DFT results

1. rhombohedral BiNaTe2 (R3m): PBEsol elastic stiffness coefficient c13 17.62 GPa, elastic stiffness coefficient c33 52.13 GPa, elastic stiffness coefficient c44 8.67 GPa, νH 0.313, aggregate compressional wave velocity VP 2.756 km/s, S-wave velocity of the polycrystalline material 1.438 km/s